Calculated properties

Compound	Space group	Functional	Remark	Result
IrTeCl	P3m1, No. 156	DFT-LDA	-	harmonic average of the effective mass of holes over crystal directions 0.959 mₑ
SnHgS	P3m1, No. 156	MS0	doubtful: the gap is so narrow that the bands may be inverted	harmonic average of the effective mass of holes over crystal directions 0.482 mₑ
AlCsSe3	Cc, No. 9	BEEF-vdW	-	harmonic average of the effective mass of holes over crystal directions 1.800 mₑ; VRH shear modulus G 3.94 GPa; isotropic Young's modulus in the Voigt–Reuss–Hill (VRH) scheme 10.60 GPa; isotropic Poisson ratio (VRH) 0.343; longitudinal sound velocity vl (polycrystalline) 2.126 km s⁻¹
V2SnSrO8	P-3m1, No. 164	r2SCAN meta-GGA	doubtful	harmonic average of the effective mass of holes over crystal directions 1.979 mₑ